Calculated properties

Fe2MnCoB4 [Pm], SL with (m, n) = (1, 1) | GGA-PBE | average nearest-neighbor distance around Co (CN = 7): 2.130 Å | average nearest-neighbor distance around Mn (CN = 7): 2.148 Å